Computed values

hydroxylated (-111) surface of monoclinic HfO2 with 2.3 terminal and 2.3 bridging OH groups per nm², Hf atom (in ClHHfO; bonded to O and Cl, and to 2 O of the surface) of the adsorbed product of the step (O)2HfCl2* + H2O → (O)2HfCl(OH)* + HCl (earlier: HfCl4 binds at O-H and loses Cl as HCl, then the grafted group loses Cl as HCl to another O-H), adsorption density 0.76 nm⁻²
functional: HSE06 ΔSCF on r²SCAN+rVV10 geometries
remark: its lab check passed, but had no case like this; its calibration, in a metal, may not carry over; the product may have lower forms; less sure for a transition metal in a compound
binding energy Eb of the hafnium 4f7/2 level with respect to the vacuum level of the surface without adsorbates (calibrated to one measured line): 21.77 eV